Simulation summary

gas-phase dissociation HfCl2(NEtMe) → HfCl2 + NEtMe by CCSD(T)//ωB97X-D3(BJ) (remark: not checked against measurements; spin-contaminated) => bond dissociation energy (BDE) at 0 K 4.08 eV
gas-phase dissociation Y(NMe2)2(OH) → Y(NMe2)(OH) + NMe2 by B2GP-PLYP-D3(BJ)//ωB97X-D3(BJ) (remark: not checked against measurements) => bond dissociation energy (BDE) at 0 K 3.52 eV
YCl3(pyridine) → YCl2(pyridine) + Cl• (gas phase), py: pyridine by r2SCAN-D4//ωB97X-D3(BJ) (remark: not checked against measurements) => bond dissociation energy (BDE) at 0 K 5.15 eV
gas-phase dissociation MnCp(CO)2(NH3) → Mn(CO)2(NH3) + Cp by r2SCAN-D4//ωB97X-D3(BJ) (remark: not checked against measurements; the double hybrid and the other functionals disagree) => bond dissociation energy (BDE) at 0 K 4.14 eV
gas-phase dissociation P(OH)(OiPr)2 → P(OH)(OiPr) + OiPr by ωB97M-V//ωB97X-D3(BJ) (remark: not checked against measurements) => bond dissociation energy (BDE) at 0 K 4.08 eV
the gas-phase dissociation InCl(OtBu) → In(OtBu) + Cl by CCSD(T)//ωB97X-D3(BJ) (remark: not checked against measurements) => bond dissociation energy (BDE) at 0 K 1.96 eV
gas-phase dissociation VCl3(NEt2) → VCl2(NEt2) + Cl by r2SCAN-D4//ωB97X-D3(BJ) (remark: not checked against measurements; a structure keeps a stray imaginary mode) => bond dissociation energy (BDE) at 0 K 3.74 eV
the gas-phase dissociation Zr(NHtBu)(OMe)3 → Zr(OMe)3 + NHtBu by PBE0-D3(BJ)//ωB97X-D3(BJ) (remark: not checked against measurements) => bond dissociation energy (BDE) at 0 K 3.87 eV
gas-phase dissociation ScH(tBu)2 → ScH(tBu) + tBu by B2GP-PLYP-D3(BJ)//ωB97X-D3(BJ) (remark: not checked against measurements) => bond dissociation energy (BDE) at 0 K 2.66 eV
gas-phase dissociation P(SiMe3)Cl2 → P(SiMe3)Cl + Cl by CCSD(T)//ωB97X-D3(BJ) (remark: not checked against measurements) => bond dissociation energy (BDE) at 0 K 3.33 eV
the gas-phase dissociation CoCl2(OMe2) → CoCl2 + Me2O by CCSD(T)//ωB97X-D3(BJ) (remark: not checked against measurements) => bond dissociation energy (BDE) at 0 K 0.99 eV
gas-phase dissociation Cu(nacnac)(CNMe) → Cu(nacnac) + CNMe, CNMe: methyl isocyanide, nacnac: N,N'-dimethyl-2,4-pentanediiminato by ωB97M-V//ωB97X-D3(BJ) (remark: not checked against measurements) => bond dissociation energy (BDE) at 0 K 1.36 eV
gas-phase dissociation BH(tBu)2 → B(tBu)2 + H by PBE0-D3(BJ)//ωB97X-D3(BJ) (remark: not checked against measurements) => bond dissociation energy (BDE) at 0 K 4.19 eV
gas-phase dissociation PtF(acac) → Pt(acac) + F, acac: acetylacetonato by ωB97M-V//ωB97X-D3(BJ) (remark: not checked against measurements) => bond dissociation energy (BDE) at 0 K 4.41 eV
gas-phase reaction AlCl2[N(SiMe3)2] → AlCl2 + N(SiMe3)2, hmds: bis(trimethylsilyl)amido by r2SCAN-D4//ωB97X-D3(BJ) (remark: not checked against measurements) => bond dissociation energy (BDE) at 0 K 4.57 eV
reaction SnF4(NH3)(g) → SnF4(g) + NH3(g) by CCSD(T)//ωB97X-D3(BJ) (remark: not checked against measurements) => bond dissociation energy (BDE) at 0 K 1.16 eV
the gas-phase dissociation YCl3(NHMe2) → YCl3 + HNMe2 by CCSD(T)//ωB97X-D3(BJ) (remark: not checked against measurements) => bond dissociation energy (BDE) at 0 K 1.76 eV
gas-phase dissociation Si(CH2SiMe3)F3 → SiF3 + CH2SiMe3 by CCSD(T)//ωB97X-D3(BJ) (remark: not checked against measurements) => bond dissociation energy (BDE) at 0 K 4.43 eV
gas-phase dissociation CoCp(CO)(CNMe) → Co(CO)(CNMe) + Cp, CNMe: methyl isocyanide by ωB97M-V//ωB97X-D3(BJ) (remark: not checked against measurements) => bond dissociation energy (BDE) at 0 K 3.15 eV
gas-phase dissociation BCl2(iPr-amd) → BCl2 + iPr-amd, iPr-amd: N,N'-diisopropylacetamidinato by PBE0-D3(BJ)//ωB97X-D3(BJ) (remark: not checked against measurements) => bond dissociation energy (BDE) at 0 K 5.32 eV
the gas-phase dissociation TiCl2(NEtMe) → TiCl(NEtMe) + Cl by CCSD(T)//ωB97X-D3(BJ) (remark: not checked against measurements) => bond dissociation energy (BDE) at 0 K 5.00 eV
the gas-phase dissociation Si(SiMe3)F3 → Si(SiMe3)F2 + F by CCSD(T)//ωB97X-D3(BJ) (remark: not checked against measurements) => bond dissociation energy (BDE) at 0 K 6.91 eV
gas-phase dissociation GaMe(NHtBu) → GaMe + NHtBu by CCSD(T)//ωB97X-D3(BJ) (remark: not checked against measurements) => bond dissociation energy (BDE) at 0 K 1.91 eV
gas-phase dissociation PtHMe(cod) → PtHMe + cod, cod: 1,5-cyclooctadiene by r2SCAN-D4//ωB97X-D3(BJ) (remark: not checked against measurements) => bond dissociation energy (BDE) at 0 K 2.75 eV
gas-phase dissociation SiI(OMe)3 → SiI(OMe)2 + OCH3 by CCSD(T)//ωB97X-D3(BJ) (remark: not checked against measurements) => bond dissociation energy (BDE) at 0 K 5.20 eV
gas-phase dissociation GaMePh → GaPh + CH3 by CCSD(T)//ωB97X-D3(BJ) (remark: not checked against measurements) => bond dissociation energy (BDE) at 0 K 1.38 eV
gas-phase dissociation Sb(OH)(OiPr)2 → Sb(OiPr)2 + OH by B2GP-PLYP-D3(BJ)//ωB97X-D3(BJ) (remark: not checked against measurements) => bond dissociation energy (BDE) at 0 K 3.82 eV
gas-phase dissociation SeMePh → SeMe + Ph by PBE0-D3(BJ)//ωB97X-D3(BJ) (remark: not checked against measurements) => bond dissociation energy (BDE) at 0 K 3.11 eV
vapor-phase elimination of atomic Cl from TaCl4(NiPr2) to give TaCl3(NiPr2) by ωB97M-V//ωB97X-D3(BJ) (remark: not checked against measurements) => bond dissociation energy (BDE) at 0 K 3.59 eV
gas-phase dissociation CoCp(CO)(NMe3) → CoCp(CO) + NMe3 by B2GP-PLYP-D3(BJ)//ωB97X-D3(BJ) (remark: not checked against measurements; the double hybrid and the other functionals disagree; a ground state's spin is unsure; spin-contaminated) => bond dissociation energy (BDE) at 0 K -0.02 eV
the gas-phase dissociation La(OMe)3 → La(OMe)2 + OCH3 by CCSD(T)//ωB97X-D3(BJ) (remark: not checked against measurements) => bond dissociation energy (BDE) at 0 K 4.65 eV
the gas-phase dissociation MoCpF2 → MoCpF + F by CCSD(T)//ωB97X-D3(BJ) (remark: not checked against measurements; a ground state's spin is unsure) => bond dissociation energy (BDE) at 0 K 4.75 eV